At the r2SCAN+SOC level, a neutral vacant Sc site (13-fold site) in CPtSc3 in Imma (30-atom cell, chemical potentials of the pure elements) (remark: doubtful: it includes the strain energy of another functional's geometry) shows a formation energy of 3.73 eV.
According to DFT (PBEsol), Co at the Rh position (site 4 of 5) in As4GeRh10 in C2/m (substitution level 1/30) has a density of states within about 0.4 eV of the Fermi level of 0.490 states/eV per atom.
According to HSE06 hybrid DFT, a neutral vacant Na site (site 2 of 2) in I6LaNa2Tl in R3 (30-atom cell, chemical potentials of the pure elements) (remark: doubtful: it includes the strain energy of another functional's geometry) has a formation energy of 3.62 eV.
According to DFT (PBEsol), an AgRu5Sc6(001) slab in Immm (20.2 Å thick layer) has a work function of 4.09 eV.
According to vdW-DF, P substituting for Se in 1T-SnSe2 in P-3m1 (1 in 18) (remark: doubtful: it includes the strain energy of another functional's geometry) has a substitution energy of 1.67 eV.
At the DFT-LDA level, N at the O position (3-fold site) in glaserite-type K3Mo2NaO8 in P-3m1 (substitution level 1/24) shows a net spin moment of the cell of 1 μB and a largest spin moment on one atom of 0.687 μB.
At the r2SCAN meta-GGA level, a GdInPt2(10-10) slab in P63/mmc (11.8 Å thick layer) shows a net magnetic moment of 1.81 μB/atom.
According to SevenNet-0 (machine-learned potential), a Ni2TeY2(11-20) slab in P-6m2 (8.0 Å thick layer) has a surface energy of 0.93 J/m2.
At the DFT (PBEsol) level, a two-dimensional (2D) nanosheet of Se2Te shows an ionization energy of 5.56 eV.
At the DFT-LDA level, Mo substituting for Hg in cinnabar (HgS) in P3221 (1 in 12) (remark: doubtful: it includes the strain energy of another functional's geometry) shows a substitution energy of 1.04 eV.
At the DFT (PBEsol) level, S at the P position in BaP4Pd2 in I4/mmm (substitution level 1/16) shows a substitution energy of 0.51 eV.
According to r2SCAN+SOC, a neutral Ar interstitial defect in Pd5Sr4Zn3 in P-6m2 (supercell of 36 atoms) has a density of states within about 0.4 eV of the Fermi level of 0.365 states/eV per atom.